Relaxed structures from a DFT study of Cl substituting for Si at the (101) twin boundary in C54 TiSi2

They can include metastable forms and reference structures, such as a clean host or a free molecule. Learned potentials proposed many of the starting structures, and made any amorphous part.

A bicrystal and its third vector (ClSi111Ti56), relaxed in r2SCAN:
168
Lattice="8.228 4.885 0 -8.228 4.885 0 0 0 29.0437" pbc="T T T"
Si 2.455 2.669 0
Ti -3.069 2.874 0
Si -0.41 2.876 0
Si -6.569 5.11 0
Si 1.658 5.113 0
Si -3.704 5.318 0
Ti -1.045 5.316 0
Si 4.525 5.317 0
Ti 7.184 5.315 0
Si 2.455 7.556 0
Ti -3.069 7.758 0
Si -0.409 7.76 0
Ti 1.038 1.7 1.982
Ti -5.152 4.143 1.985
Si 0.29 4.141 2.041
Ti 3.077 4.143 1.982
Si -4.403 6.583 2.042
Ti 1.038 6.586 1.985
Si 3.825 6.583 2.041
Si 0.289 9.025 2.042
Si -1.757 1.709 2.07
Si -2.355 4.152 2.07
Si 5.872 4.152 2.071
Si -1.757 6.595 2.071
Si -0.307 0.543 4.136
Si -3.806 2.985 4.136
Ti -1.03 2.984 4.136
Si 1.759 2.956 4.101
Si 4.422 2.985 4.136
Si -5.873 5.398 4.102
Ti -3.084 5.425 4.135
Si -0.306 5.427 4.137
Si 2.355 5.398 4.102
Ti 5.145 5.427 4.135
Si 1.759 7.84 4.103
Ti -1.029 7.869 4.136
Si -2.364 1.824 6.213
Si 0.31 1.806 6.205
Si -4.427 4.246 6.203
Ti 1.03 4.247 6.182
Si 3.804 4.247 6.204
Si -1.75 4.265 6.213
Si 6.477 4.264 6.211
Ti -5.143 6.687 6.181
Si -2.361 6.708 6.208
Si 0.311 6.69 6.206
Ti 3.084 6.688 6.183
Ti 1.03 9.132 6.184
Ti -1.028 0.645 8.296
Ti -3.085 3.09 8.302
Si -0.307 3.09 8.277
Si 2.358 3.074 8.265
Ti 5.146 3.087 8.294
Si -6.475 5.515 8.273
Si -3.798 5.528 8.267
Ti -1.031 5.534 8.3
Si 1.747 5.518 8.272
Si 4.422 5.529 8.276
Si -0.307 7.971 8.277
Si 2.367 7.958 8.275
Ti 3.072 4.353 10.347
Si -4.442 6.787 10.313
Si 0.315 9.231 10.343
Si -1.756 1.934 10.367
Ti 1.032 1.911 10.357
Ti -5.147 4.351 10.36
Si -2.355 4.394 10.381
Si 0.305 4.358 10.355
Si 5.87 4.381 10.369
Si -1.734 6.826 10.382
Ti 1.037 6.798 10.361
Si 3.811 6.79 10.355
Si 4.333 3.239 12.317
Si -0.254 0.734 12.411
Si -3.821 3.187 12.434
Si 1.744 3.192 12.435
Si -5.847 5.636 12.449
Si 2.369 5.628 12.441
Si 1.76 8.074 12.432
Ti -1.033 3.17 12.455
Ti -3.041 5.646 12.515
Si -0.267 5.631 12.458
Ti 5.188 5.622 12.507
Ti -1.061 8.077 12.51
Si 0.401 2.006 14.521
Ti 3.147 2.037 14.521
Si -2.503 2.221 14.522
Ti -7.186 4.448 14.522
Si -1.667 4.442 14.522
Ti 1.039 4.446 14.522
Si -4.465 4.454 14.522
Si 3.717 4.484 14.522
Si 6.71 4.873 14.522
Si 0.455 6.899 14.522
Ti 3.082 6.916 14.521
Cl -2.582 7.022 14.521
Ti -3.041 5.646 16.528
Ti 5.188 5.622 16.536
Ti -1.06 8.077 16.534
Si -0.254 0.734 16.632
Si -3.82 3.187 16.609
Ti -1.032 3.171 16.589
Si 1.744 3.192 16.608
Si -5.846 5.636 16.594
Si -0.268 5.631 16.585
Si 2.371 5.628 16.602
Si 1.759 8.074 16.611
Si 4.335 3.238 16.727
Si -1.755 1.933 18.676
Ti 1.032 1.912 18.686
Ti -5.147 4.352 18.684
Si -2.355 4.394 18.662
Si 0.306 4.359 18.689
Ti 3.073 4.354 18.696
Si 5.87 4.38 18.674
Si -4.442 6.787 18.73
Si -1.734 6.826 18.661
Ti 1.037 6.799 18.682
Si 3.811 6.79 18.688
Si 0.316 9.231 18.701
Ti -1.028 0.645 20.747
Ti -3.084 3.089 20.741
Ti 5.147 3.086 20.749
Ti -1.031 5.534 20.744
Si -0.307 3.09 20.766
Si 2.359 3.075 20.778
Si -6.476 5.516 20.77
Si -3.798 5.527 20.777
Si 1.747 5.519 20.772
Si 4.422 5.529 20.767
Si -0.307 7.971 20.766
Si 2.368 7.958 20.768
Si -2.364 1.824 22.831
Si 0.31 1.807 22.839
Si -4.427 4.246 22.841
Si 3.804 4.248 22.839
Si -1.749 4.265 22.831
Si 6.478 4.264 22.832
Si -2.362 6.708 22.835
Si 0.311 6.691 22.838
Ti 1.03 4.247 22.862
Ti -5.143 6.688 22.862
Ti 3.084 6.689 22.86
Ti 1.03 9.132 22.859
Si -0.307 0.543 24.907
Si -3.805 2.984 24.907
Ti -1.03 2.983 24.907
Si 1.759 2.956 24.943
Si 4.422 2.985 24.908
Si -5.873 5.399 24.942
Ti -3.083 5.425 24.908
Si -0.307 5.427 24.907
Si 2.356 5.399 24.942
Ti 5.145 5.426 24.908
Si 1.759 7.841 24.941
Ti -1.029 7.869 24.908
Si -1.756 1.709 26.973
Si 0.29 4.141 27.003
Si -2.357 4.152 26.973
Si 5.871 4.152 26.973
Si -4.404 6.583 27.003
Si -1.755 6.594 26.973
Si 3.824 6.583 27.003
Si 0.29 9.026 27.002
Ti 1.038 1.7 27.062
Ti -5.152 4.143 27.059
Ti 3.077 4.143 27.061
Ti 1.038 6.586 27.059

A bicrystal and its third vector (ClSi55Ti28), relaxed in r2SCAN:
84
Lattice="8.228 0 0.0001 0 4.885 0 0.0002 0.0002 29.0818" pbc="T T T"
Si 1.657 0.218 0.001
Si 4.523 0.428 0.001
Ti 7.18 0.428 0.001
Si 2.452 2.663 0.001
Ti 5.158 2.869 0.001
Si 7.816 2.872 0.001
Ti 1.035 1.697 1.978
Si 3.823 1.695 2.039
Si 0.287 4.137 2.041
Ti 3.075 4.14 1.98
Si 6.467 1.707 2.069
Si 5.871 4.149 2.069
Si 2.351 0.512 4.098
Ti 5.143 0.539 4.131
Si 7.921 0.542 4.133
Si 1.759 2.955 4.099
Si 4.418 2.983 4.133
Ti 7.196 2.983 4.131
Si 0.308 1.808 6.2
Ti 3.082 1.803 6.178
Si 5.864 1.823 6.202
Ti 1.027 4.25 6.18
Si 3.8 4.247 6.196
Si 6.476 4.265 6.204
Si 1.746 0.64 8.269
Si 4.426 0.642 8.257
Ti 7.198 0.648 8.288
Si 2.36 3.082 8.263
Ti 5.144 3.087 8.285
Si 7.924 3.09 8.27
Si 3.79 1.903 10.307
Si 0.306 4.358 10.347
Ti 1.029 1.917 10.368
Si 6.484 1.937 10.357
Ti 3.072 4.355 10.356
Si 5.873 4.391 10.359
Si 4.348 3.23 12.311
Si 7.977 0.74 12.445
Si 1.756 3.198 12.442
Si 2.379 0.752 12.461
Ti 5.197 0.753 12.494
Ti 7.191 3.175 12.454
Si 0.461 2.001 14.542
Ti 3.164 2.033 14.542
Cl 5.671 2.082 14.542
Ti 1.028 4.433 14.542
Si 3.765 4.465 14.542
Si 6.642 4.591 14.542
Si 7.977 0.74 16.64
Si 2.379 0.752 16.624
Ti 5.197 0.754 16.59
Si 1.757 3.199 16.642
Ti 7.191 3.175 16.631
Si 4.349 3.231 16.774
Ti 1.029 1.918 18.717
Si 6.484 1.937 18.728
Si 0.306 4.358 18.737
Ti 3.072 4.355 18.729
Si 5.873 4.392 18.726
Si 3.79 1.903 18.778
Si 1.746 0.641 20.816
Si 4.427 0.642 20.828
Ti 7.198 0.648 20.797
Si 2.36 3.083 20.821
Ti 5.144 3.087 20.799
Si 7.924 3.09 20.814
Si 0.308 1.809 22.885
Ti 3.082 1.804 22.906
Si 5.864 1.824 22.883
Si 3.8 4.247 22.889
Ti 1.028 4.25 22.905
Si 6.476 4.265 22.88
Si 2.351 0.513 24.987
Ti 5.143 0.54 24.954
Si 7.921 0.542 24.952
Si 1.759 2.955 24.986
Si 4.419 2.984 24.951
Ti 7.196 2.983 24.953
Si 3.824 1.695 27.045
Si 6.468 1.708 27.015
Si 0.288 4.137 27.044
Si 5.871 4.15 27.015
Ti 1.035 1.697 27.106
Ti 3.076 4.14 27.104
